## La6GeP2Te3 (P-1), neutral Ge-on-P antisite, 36-atom cell
r2SCAN results
average outward relaxation of the first-neighbor shell around the defect: 0.030 Å
max. displacement of host atoms: 0.034 Å